DFT results

HfZr4N5 (space group Immm), (010) surface, 6.8 Å film by GGA-PBEsol → surface energy γ 1.63 J/m2
InGa₂As₃ (space group Imm2), (010) slab, film 12.5 angstroms in thickness by WC (remark: doubtful: it includes the strain energy of another functional's geometry) → surface energy γ 0.64 J/m2
cotunnite (PbCl2) (space group Pnma), (010) surface, 4.5 Å film by GGA-PBE (remark: doubtful: it includes the strain energy of another functional's geometry) → surface energy γ 0.00 J/m2
ZrNbCN (space group R3m), (11-20) surface, 4.8 Å film by GGA-PBEsol → surface energy γ 3.11 J/m2
NaCl-type scandium monosulphide, (110) slab, film 5.5 angstroms in thickness by MACE-MPA-0 (machine-learned potential) → surface energy γ 0.89 J/m2
Y₄InN₅ (space group Immm), (010) slab, film 4.8 angstroms in thickness by optB88-vdW (remark: doubtful: it includes the strain energy of another functional's geometry) → surface energy γ 1.10 J/m2
CaCo₂Ge₂ (space group I4/mmm), (101) slab, film 7.4 angstroms in thickness by PET-OMat-S (machine-learned potential) → surface energy γ 1.34 J/m2
AlH3 (space group R-3c), (11-20) surface, 11.2 Å film by PBE+D3 (remark: doubtful: it includes the strain energy of another functional's geometry) → surface energy γ 0.74 J/m2
V₂MnFe (space group P4/mmm), (110) slab, film 4.0 angstroms in thickness by GGA-PBE (remark: doubtful: it includes the strain energy of another functional's geometry) → surface energy γ 2.65 J/m2
Pd2SeTe (space group P-6m2), (11-20) surface, 8.1 Å film by SevenNet-l3i5 (machine-learned potential) → surface energy γ 0.26 J/m2
PtNiSi₂ (space group P4mm), (110) slab, film 4.6 angstroms in thickness by PET-OMat-S (machine-learned potential) → surface energy γ 0.69 J/m2
MgLa₂TiO₆ (space group R3̄), (112̄0) slab, film 11.1 angstroms in thickness by PET-OMat-S (machine-learned potential) → surface energy γ 0.89 J/m2